SOGGA11 run on β′-molybdic oxide (remark: doubtful) finished: hole mass (harmonic mean over directions) = 2.702 m_e
Stillinger-Weber (force field) run on Zn4S2SeTe (space group Pm) finished: shear modulus (Hill average) = 35.46 GPa, Young's modulus (Hill average) = 93.44 GPa, Poisson's ratio (Hill average) = 0.318, longitudinal speed of sound in a polycrystal = 5.242 km/s, transverse speed of sound in a polycrystal = 2.710 km/s, elastic Debye temperature = 318.2 K